Calculated properties

Calculations on Sn2Pb4Se3Te3 (space group Cm) with PBEsol yield a mean distance between the Pb site and its first-shell neighbors of 3.128 Å.